tetragonal CrRh5 in No. 123 (+1.2% [100] uniaxial strain) was studied in DFT-PBEsol, where its density of states within about 0.2 eV of the Fermi level equals 1.143 states/eV per atom, its energy relative to the unstrained cell equals 2.550 meV/atom and its uniaxial stress, positive in tension equals 5.242 GPa.
Within HSE06+D3(BJ), rhombohedral CH6F6N3As in No. 166 (pressure: 6 GPa) is found to have a calculated band gap of 5.11 eV.
orthorhombic TaV3Pd4 in No. 38 was studied in PET-OMAD-S (machine-learned potential), where its volume equals 14.4 Å³ per atom.
Within SCAN+rVV10, monoclinic GaAsAl4N2P4 in No. 8 is found to have a hole mass (harmonic mean over directions) of 1.046 m_e.